Simulation summary

GGA-PBEsol predicts that NbP in Pnma (+1.2% biaxial strain in the (100) plane) has a volume per atom of 16.0 A^3/atom.

GGA-PBEsol predicts that orthorhombic Si4 V1 W1 in Cmmm, orthorhombic (uniaxially strained by +0.5% along [100]) has a volume per atom of 13.0 A^3/atom.